Computed values

Q³ α-cristobalite SiO$_2$(101) surface (4.9 SiOH nm⁻²), band of the antisymmetric Si-C stretch of CH3 bonded to Si (mixed with the rock of CH3 bonded to Si; skeletal bend at Si bonded to two C, N and O; one mode per cell) at the reacting site after the step O-H* + SiMe3(NEt2) → O-SiMe2(NEt2)* + CH4, lateral cell size 1.6 nm²
functional: rev-vdW-DF2
remark: the product may have lower forms
d$_{avg}$ of the bonds involved in the stretching mode: 1.866 Å